Task: estimate the r2SCAN+D3(BJ) result for ScIn2P2As in P-6m2.
Answer: average volume per atom 27.6 Å^3/atom